Computed values

formula, system, method, remark, transition level above valence band of Al0.25Ga0.75N (+2/0) [eV]
O-vacancy defect near the interface between Al2O3 and Al0.25Ga0.75N(0001), "3.6 Å into the amorphous Al2O3 from interface 1, the Ga face, (0001), of Al0.25Ga0.75N against Al2O3, at a site bonded to 3 Al", TASK, one site in one model; includes a wider rearrangement of the stack; not converged with the cell's size; a lower structure may be missing; the same calculation in HSE06 missed its lab check, 2.69